Computed values

compound; symmetry; system; theory; density of states within about 0.4 eV of the Fermi level [states/eV per atom]
Sc₃Ni₂In₄; P6̄, #174; lead replacing indium (11-fold site), 1 out of 12; DFT-r2SCAN; 0.363